| formula | space group | system | functional | result |
|---|---|---|---|---|
| ZrO2 | P4_2/nmc | F_i defect | DD-RSH-CAM | distance from the F atom to its nearest neighbour, Zr (charge +3) 2.07 Å; distance from the F atom to its nearest neighbour, Zr (charge +1) 2.12 Å; distance from the F atom to its nearest neighbour, O (charge -1) 2.35 Å |
| HfZrO4 | P-1 | interstitial F, an ordered alloy | HSE06 | distance from the F atom to its nearest neighbour, Zr (charge -1) 2.18 Å |